Computed values

According to HSE06-D3//r²SCAN+rVV10, NH3 adsorbed on Si(100)-(2×1), with one Br on each dimer atom (coverage 0.85 per nm², intact) (remark: not checked against measurements) has an adsorbate binding energy Eb (more negative = stronger binding) of -0.18 eV.